DFT results

At the DFT (r2SCAN) level, Sc3AgAu (Cmcm) shows a states at the Fermi level per eV per atom of its element (Sc 3d) of 0.82, a states at the Fermi level per eV per atom of its element (Ag 4d) of 0.073 and a states at the Fermi level per eV per atom of its element (Au 5d) of 0.083. According to DFT (r2SCAN), ZrRh3B (Pm-3m) has a states at the Fermi level per eV per atom of its element (Zr 4d) of 0.002, a states at the Fermi level per eV per atom of its element (Rh 4d) of 0.015 and a states at the Fermi level per eV per atom of its element (B 2p) of 0.008. According to DFT (r2SCAN), Hf6FeAs2 (P-62m) has a states at the Fermi level per eV per atom of its element (Hf 5d) of 0.63, a states at the Fermi level per eV per atom of its element (Fe 3d) of 0.80, a states at the Fermi level per eV per atom of its element (As 4s) of 0.006 and a states at the Fermi level per eV per atom of its element (As 4p) of 0.054. At the r2SCAN+rVV10 level, La4SI5 (C2/m) shows a states at the Fermi level per eV per atom of its element (La 5d) of 0.53, a states at the Fermi level per eV per atom of its element (La 4f) of 0.11, a states at the Fermi level per eV per atom of its element (S 3p) of 0.017 and a states at the Fermi level per eV per atom of its element (I 5p) of 0.023. At the DFT (r2SCAN) level, Sr2Ga7Ge (P-4m2) shows a states at the Fermi level per eV per atom of its element (Sr 4d) of 0.13, a states at the Fermi level per eV per atom of its element (Ga 4s) of 0.039, a states at the Fermi level per eV per atom of its element (Ga 4p) of 0.16, a states at the Fermi level per eV per atom of its element (Ge 4s) of 0.068 and a states at the Fermi level per eV per atom of its element (Ge 4p) of 0.19. According to DFT (r2SCAN), La2AuZn (Pmma) has a states at the Fermi level per eV per atom of its element (La 5d) of 1.11, a states at the Fermi level per eV per atom of its element (La 4f) of 0.12, a states at the Fermi level per eV per atom of its element (Au 5d) of 0.090 and a states at the Fermi level per eV per atom of its element (Zn 3d) of 0.016. At the DFT (r2SCAN) level, Ni2RuS4 (Imma) shows a states at the Fermi level per eV per atom of its element (Ni 3d) of 0.59, a states at the Fermi level per eV per atom of its element (Ru 4d) of 0.75 and a states at the Fermi level per eV per atom of its element (S 3p) of 0.39. At the DFT (r2SCAN) level, Hf2CoPdCu2Al2 (P-4m2) shows a states at the Fermi level per eV per atom of its element (Hf 5d) of 0.58, a states at the Fermi level per eV per atom of its element (Co 3d) of 0.36, a states at the Fermi level per eV per atom of its element (Pd 4d) of 0.12, a states at the Fermi level per eV per atom of its element (Cu 3d) of 0.14 and a states at the Fermi level per eV per atom of its element (Al 3p) of 0.23. According to DFT (r2SCAN), BaIn3Ga (Cmcm) has a states at the Fermi level per eV per atom of its element (Ba 5d) of 0.15, a states at the Fermi level per eV per atom of its element (In 5s) of 0.039, a states at the Fermi level per eV per atom of its element (In 5p) of 0.14, a states at the Fermi level per eV per atom of its element (Ga 4s) of 0.011 and a states at the Fermi level per eV per atom of its element (Ga 4p) of 0.17. At the DFT (r2SCAN) level, Ti2Pd3Cu4 (C2/m) shows a states at the Fermi level per eV per atom of its element (Ti 3d) of 0.82, a states at the Fermi level per eV per atom of its element (Pd 4d) of 0.16 and a states at the Fermi level per eV per atom of its element (Cu 3d) of 0.064. At the DFT (r2SCAN) level, Y2Ni2Ir2P3 (I-4m2) shows a states at the Fermi level per eV per atom of its element (Y 4d) of 0.58, a states at the Fermi level per eV per atom of its element (Ni 3d) of 0.52, a states at the Fermi level per eV per atom of its element (Ir 5d) of 0.26 and a states at the Fermi level per eV per atom of its element (P 3p) of 0.22. At the DFT (r2SCAN) level, ScRu2SiC (Cmcm) shows a states at the Fermi level per eV per atom of its element (Sc 3d) of 0.53, a states at the Fermi level per eV per atom of its element (Ru 4d) of 0.71, a states at the Fermi level per eV per atom of its element (Si 3p) of 0.19 and a states at the Fermi level per eV per atom of its element (C 2p) of 0.16.